Computed values

At the r2SCAN level, monoclinic Sr3Pt2Si4 (C2/m) shows a N(E_F) including spin-orbit coupling of 0.26 per eV per atom.

At the r²SCAN+rVV10 level, Ag2CuSnSe3S (Cm) shows a N(E_F) including spin-orbit coupling of 0.57 per eV per atom.